We ran DFT (PBEsol) on TaLaBa2O6 [C2/m] (remark: doubtful: it includes the strain energy of another functional's geometry) and found that its formation energy from the elements is -3.30 eV/atom.